## Cs2HfO3 (Cmcm)
r2SCAN results
remark: without LO-TO splitting
highest phonon wavenumber at q = 0 (without LO–TO splitting): 703 cm-1

## LuAuTe2 (P-42_1m)
r2SCAN results
remark: without LO-TO splitting
highest phonon wavenumber at q = 0 (without LO–TO splitting): 155 cm-1

## Sc2O2Se (P63/mmc)
r2SCAN results
remark: without LO-TO splitting
highest phonon wavenumber at q = 0 (without LO–TO splitting): 629 cm-1

## KTaW2O9 (C2)
r2SCAN results
remark: without LO-TO splitting
highest phonon wavenumber at q = 0 (without LO–TO splitting): 985 cm-1

## potassium ditungstate (P2_1/c)
r2SCAN results
remark: without LO-TO splitting
highest phonon wavenumber at q = 0 (without LO–TO splitting): 917 cm-1

## Tl2PbSiTe4 (I-42m)
r²SCAN+rVV10 results
remark: without LO-TO splitting
highest phonon wavenumber at q = 0 (without LO–TO splitting): 329 cm-1

## TiSnO4 (P2/c)
r2SCAN results
remark: without LO-TO splitting
highest phonon wavenumber at q = 0 (without LO–TO splitting): 772 cm-1

## CsRb2I6Br (C2/m)
r²SCAN+rVV10 results
remark: without LO-TO splitting
highest phonon wavenumber at q = 0 (without LO–TO splitting): 151 cm-1